{"compound": "Ga2AlNP2", "space_group": "I-4m2, tetragonal", "system": "(100) facet, 3.6-Å-thick slab", "method": "r²SCAN+D3(BJ)", "calculated smallest direct gap [eV]": 1.559}
{"compound": "Ag5Se4", "space_group": "I4/m", "system": "(001) surface, 8.6 Å film", "method": "DFT-PBEsol", "mean distance to the nearest neighbour [Å]": 2.520, "distance between the film's outermost nuclei [Å]": 7.430, "shortest distance between two atoms [Å]": 2.491}
{"compound": "intermetallic Ba4Rh2AuZn", "space_group": "P-6m2, hexagonal", "method": "DFT-r2SCAN", "density of states within about 0.4 eV of the Fermi level [states/eV per atom]": 0.744}
{"compound": "HfNH", "space_group": "F-43m, cubic", "system": "(110) facet, 7.0-Å-thick slab", "method": "DFT-HSE06", "surface energy [J/m²]": 1.51}
{"compound": "Ag2BiSbSe4", "space_group": "Imma", "system": "Te substituting for Se (next to 3 Ag, 1 Bi and 2 Sb), 1 in 16", "method": "DFT-r2SCAN", "calculated widest gap near the Fermi level [eV]": 0.288, "calculated gap between filled and empty levels [eV]": 0.288}
{"compound": "intermetallic Ta2RhAl3", "space_group": "P63/mmc, hexagonal", "system": "niobium-for-tantalum substitution (NbTa), site fraction 1/12", "method": "DFT-r2SCAN", "density of states within about 0.4 eV of the Fermi level [states/eV per atom]": 0.563}
{"compound": "intermetallic FeZn2", "space_group": "I41/amd, tetragonal", "system": "(001) facet, 10.9-Å-thick slab", "method": "DFT-r2SCAN", "density of states within about 0.2 eV of the Fermi level [states/eV per atom]": 0.485, "spin polarisation near the Fermi level [%]": -29.03, "largest spin moment on one atom [μB]": 2.927}
{"compound": "titanium nickel silicide Ti2Ni3Si4", "space_group": "P-3m1, trigonal", "method": "DFT-r2SCAN", "volume [Å³ per atom]": 14.0}
{"compound": "intermetallic ZrPt6Zn5", "space_group": "Cmmm, orthorhombic", "system": "(010) facet, 12.0-Å-thick slab", "method": "r²SCAN+SOC", "remark": "doubtful: it includes the strain energy of another functional's geometry", "surface energy [J/m²]": 1.80}
{"compound": "intermetallic NbPd", "system": "(100)-cut slab, slab thickness of about 9 Å, indexed in the ordered cell, Nb atoms nearest the surface replaced with Ta", "method": "v2-sregTM", "density of states within about 0.2 eV of the Fermi level [states/eV per atom]": 0.962}
{"compound": "LiH2SeI", "space_group": "Pmma, orthorhombic", "system": "antimony-for-selenium substitution (SbSe), site fraction 1/8", "method": "DD-r²SCANH", "remark": "doubtful: the result may have an error that comes from the set-up or the analysis", "largest spin moment on one atom [μB]": 0.073}
{"compound": "Pt3Se4Te2", "space_group": "Cm, monoclinic", "system": "free-standing 2D crystal, 2 layers thick", "method": "rVV10", "cleavage energy [J/m²]": 0.64}